Compound	Case	Functional	Remark	ICOHP_avg(O–Ag) for introduced O bound to 4 Ag (the highest of them more than 0.6 Å above that O) [eV]	Bond order (ICOBI) averaged over the bonds from added O to its Ag neighbours (4 bonded, one or more over 0.6 Å higher than the O)
initially bare Ag(100), after adsorbing 24.1 O per nm²	1.33 nm² cell	r²SCAN+rVV10	a rebuilt layer, which a real surface needn't reach; from a provisional projection; the slab may be too thin	-2.16	0.32